First-principles data

Task: estimate the DFT (r2SCAN) result for an In atom (bonded to 4 O and 1 H; to 5 O without the defect; 1.92 Å from the defect) at interstitial H (charge -1; as H on metal; nearest metals Ga at 1.5 Å, In at 1.9 Å, In at 3.1 Å, Ga at 3.2 Å and Ga at 3.2 Å) in amorphous indium gallium oxide with an atomic In:Ga ratio of 1:1 (remark: such values missed their lab check, which had only other elements; a learned potential made the glass; usually not the lowest form at this charge).
Answer: ¹¹⁵In nuclear quadrupole coupling constant (C_Q) -201 MHz and quadrupolar asymmetry parameter ηQ 0.17

Q: What does LAK on r2SCAN geometries give for an In atom (bonded to 5 O; 3.65 Å from the defect) at an O vacancy holding two H (charge 0; as two H on metals; the missing O was bonded to 1 In, 1 Ga and 2 Zn; nearest metals Ga at 1.9 Å, Zn at 2.1 Å, Zn at 2.1 Å, In at 2.4 Å and Zn at 3.3 Å) in amorphous mixed oxide of indium, gallium and zinc in the atomic proportions 2:1:3 (remark: such values missed their lab check, which had only other elements; a learned potential made the glass; the sign means little, as η is near 1)?
A: The ¹¹⁵In nuclear quadrupole coupling constant (C_Q) is 152 MHz.

Task: estimate the LAK on r2SCAN geometries result for an In atom (bonded to 6 O; 3.02 Å from the defect) at interstitial H (charge -1; as a hydroxyl; nearest metals Zn at 2.4 Å, In at 2.6 Å, In at 2.6 Å, In at 3.0 Å and In at 3.0 Å) in amorphous mixed oxide of indium, gallium and zinc in the atomic proportions 4:2:3 (remark: such values missed their lab check, which had only other elements; a learned potential made the glass; it may ionize in a larger cell; metals trap two of the electrons, and in HSE06 such forms are almost never as stable as charge +1; includes a lasting rearrangement of the glass; the sign means little, as η is near 1).
Answer: ¹¹⁵In nuclear quadrupole coupling constant (C_Q) -54 MHz

Task: estimate the LAK on r2SCAN geometries result for an In atom (bonded to 6 O; 3.91 Å from the defect) at an O vacancy (charge +2; the missing O was bonded to 1 In, 1 Ga and 1 Zn; nearest metals Zn at 2.3 Å, Zn at 2.8 Å, Ga at 3.0 Å, Ga at 3.0 Å and In at 3.2 Å) in amorphous InGaZnO4 (cooled at 3 K/ps) (remark: such values missed their lab check, which had only other elements; a learned potential made the glass).
Answer: ¹¹⁵In nuclear quadrupole coupling constant (C_Q) 198 MHz

Task: estimate the LAK on r2SCAN geometries result for an In atom (bonded to 6 O at 2.10 to 2.51 Å) in amorphous indium gallium oxide with an atomic In:Ga ratio of 3:1 (pristine, quenched model 4) (remark: such values missed their lab check, which had only other elements; a learned potential made the glass; the sign means little, as η is near 1).
Answer: ¹¹⁵In nuclear quadrupole coupling constant (C_Q) -162 MHz

Q: What does LAK on r2SCAN geometries give for an In atom (bonded to 5 O at 2.09 to 2.31 Å) in amorphous mixed oxide of indium, gallium and zinc in the atomic proportions 3:1:2 (pristine, quenched model 2) (remark: such values missed their lab check, which had only other elements; a learned potential made the glass)?
A: The ¹¹⁵In nuclear quadrupole coupling constant (C_Q) is -206 MHz.

Q: What does LAK on r2SCAN geometries give for an In atom (bonded to 6 O; to 5 O without the defect; 3.04 Å from the defect) at an O vacancy holding one H (charge -1; as H on metal; the missing O was bonded to 4 In; nearest metals In at 1.7 Å, In at 1.9 Å, In at 2.2 Å, In at 3.1 Å and In at 3.7 Å) in amorphous mixed oxide of indium, gallium and zinc in the atomic proportions 10:1:1 (remark: such values missed their lab check, which had only other elements; a learned potential made the glass; it may ionize in a larger cell; metals trap two of the electrons, and in HSE06 such forms are almost never as stable as charge +1)?
A: The ¹¹⁵In nuclear quadrupole coupling constant (C_Q) is -269 MHz.

Task: estimate the LAK on r2SCAN geometries result for an In atom (bonded to 6 O at 2.13 to 2.50 Å) in amorphous indium zinc oxide with an atomic In:Zn ratio of 1:1 (pristine, quenched model 1) (remark: such values missed their lab check, which had only other elements; a learned potential made the glass).
Answer: ¹¹⁵In nuclear quadrupole coupling constant (C_Q) -129 MHz

Task: estimate the LAK on r2SCAN geometries result for an In atom (bonded to 5 O at 2.11 to 2.18 Å) in amorphous mixed oxide of indium, gallium and zinc in the atomic proportions 2:2:1 (pristine, quenched model 2) (remark: such values missed their lab check, which had only other elements; a learned potential made the glass).
Answer: ¹¹⁵In nuclear quadrupole coupling constant (C_Q) 130 MHz

Q: What does LAK on r2SCAN geometries give for an In atom (bonded to 6 O; to 5 O without the defect; 2.55 Å from the defect) at an O vacancy (charge +2; the missing O was bonded to 2 In and 2 Zn; nearest metals Zn at 2.1 Å, In at 2.1 Å, In at 2.5 Å, Zn at 2.7 Å and Zn at 3.3 Å) in amorphous mixed oxide of indium, gallium and zinc in the atomic proportions 1:1:2 (remark: such values missed their lab check, which had only other elements; a learned potential made the glass)?
A: The ¹¹⁵In nuclear quadrupole coupling constant (C_Q) is 220 MHz.

Task: estimate the HSE06 on r2SCAN geometries result for an In atom (bonded to 6 O; 2.70 Å from the defect) at interstitial H (charge +1; as a hydroxyl; nearest metals In at 2.7 Å, In at 2.7 Å, In at 2.8 Å, In at 3.2 Å and Ga at 3.4 Å) in amorphous mixed oxide of indium, gallium and zinc in the atomic proportions 2:1:1 (remark: such values missed their lab check, which had only other elements; a learned potential made the glass).
Answer: ¹¹⁵In nuclear quadrupole coupling constant (C_Q) 148 MHz

Q: What does LAK on r2SCAN geometries give for an In atom (bonded to 6 O; 3.87 Å from the defect) at an O vacancy (charge 0; the missing O was bonded to 3 In and 1 Zn; nearest metals In at 1.8 Å, Zn at 2.4 Å, In at 2.6 Å, In at 2.7 Å and In at 3.0 Å) in amorphous indium zinc oxide with an atomic In:Zn ratio of 5:1 (remark: such values missed their lab check, which had only other elements; a learned potential made the glass; it may ionize in a larger cell)?
A: The ¹¹⁵In nuclear quadrupole coupling constant (C_Q) is 228 MHz.